Calculated properties

Compound  Space group  Case  Theory  Remark  Result
D019 Ni₃In  -  -  PBEsol+SOC  -  density of states within about 0.4 eV of the Fermi level 1.215 states/eV per atom; largest spin moment on one atom 0.167 μB; largest orbital moment on one atom, in size 0.013 μB
Mg₂CoAl₃  P6₃/mmc, No. 194  -  r²SCAN  -  density of states within about 0.4 eV of the Fermi level 0.482 states/eV per atom
TiTa₂AlC₂  P6₃/mmc, No. 194  constrained to the TiMo₂AlC₂ lattice  WC  -  density of states within about 0.4 eV of the Fermi level 0.258 states/eV per atom
Ni₃WB₄  Cm, No. 8  -  r²SCAN+rVV10  -  density of states within about 0.4 eV of the Fermi level 0.395 states/eV per atom; energy of mixing from WB and NiB in the Cmcm structure 102.4 meV/atom
SrCaSb4  P-1  -  AM05  -  density of states within about 0.4 eV of the Fermi level 0.318 states/eV per atom
Sn₂PbSi  I-42d, No. 122  -  r²SCAN  -  density of states within about 0.4 eV of the Fermi level 0.084 states/eV per atom; highest zone-centre vibration of the computed cell 324.3 cm⁻¹
TaV₅Pd₄  Cmmm, No. 65  -  r²SCAN  -  density of states within about 0.4 eV of the Fermi level 0.905 states/eV per atom; highest zone-centre vibration of the computed cell 280.4 cm⁻¹; energy of mixing from Ta3Pd2 and V3Pd2 in the I4/mmm structure 52.22 meV/atom
CoNi₃Ga₄Ge₄  I-42m, No. 121  -  TASK  -  density of states within about 0.4 eV of the Fermi level 0.435 states/eV per atom
VIrO₄  Cmmm, No. 65  -  r²SCAN  -  density of states within about 0.4 eV of the Fermi level 0.484 states/eV per atom; spin polarisation near the Fermi level 38.33 %; highest zone-centre vibration of the computed cell 713.1 cm⁻¹; largest spin moment on one atom 0.862 μB
TiNb₅N₆  P-62m, No. 189  -  DFT-LDA  -  density of states within about 0.4 eV of the Fermi level 0.304 states/eV per atom
TaCoNi2  Fmmm  -  GGA-PBEsol  -  density of states within about 0.4 eV of the Fermi level 1.091 states/eV per atom
Sr₂MgAl₃  Cm, No. 8  -  BEEF-vdW  -  density of states within about 0.4 eV of the Fermi level 0.477 states/eV per atom
Pd₄Cu  Fmmm, No. 69  -  MS2  -  density of states within about 0.4 eV of the Fermi level 1.348 states/eV per atom
Mn₂Pd₃Cu  P4/mmm, No. 123  -  HSEsol  doubtful: it relaxed to a cell whose proportions differ from the given one's by over 8%  density of states within about 0.4 eV of the Fermi level 0.212 states/eV per atom; largest spin moment on one atom 4.439 μB
PtAlGe  F-43m  -  MS-B86bl  doubtful  density of states within about 0.4 eV of the Fermi level 0.374 states/eV per atom
Au₃O₂  R-3m, No. 166  -  HSE  -  density of states within about 0.4 eV of the Fermi level 0.345 states/eV per atom
Ca₂Pt₃Au₃Al₄  Cmmm, No. 65  -  optB86b-vdW  doubtful  density of states within about 0.4 eV of the Fermi level 0.451 states/eV per atom
Mg2Hf5Zr3Zn2  Imm2  -  DFT-LDA  -  density of states within about 0.4 eV of the Fermi level 0.870 states/eV per atom
YMoO₃  Pnma, No. 62  -1.2% axial strain in the [001] direction  GGA-PBEsol  not the ground state  density of states within about 0.4 eV of the Fermi level 0.497 states/eV per atom; spin polarisation near the Fermi level 25.54 %; largest spin moment on one atom 0.447 μB
ordered MgMnSi₀.₇₅Ge₀.₂₅  I4mm, No. 107  +1.5% axial strain in the [110] direction  PBEsol+SOC  not the ground state; doubtful: the result may owe much to the strain of another method's geometry  density of states within about 0.4 eV of the Fermi level 0.609 states/eV per atom; largest spin moment on one atom 2.198 μB
Sc₈CuRuRh₂  I4/mmm, No. 139  -  r²SCAN  -  density of states within about 0.4 eV of the Fermi level 0.987 states/eV per atom
ScAgIn  Pm  -  DFT-LDA  -  density of states within about 0.4 eV of the Fermi level 0.719 states/eV per atom
NbPd₂  Fmmm, No. 69  -  r²SCAN+SOC  -  density of states within about 0.4 eV of the Fermi level 0.603 states/eV per atom
ordered Mg₀.₅Cd₀.₅B₂  Pmmm, No. 47  -  r²SCAN+D4  -  density of states within about 0.4 eV of the Fermi level 0.194 states/eV per atom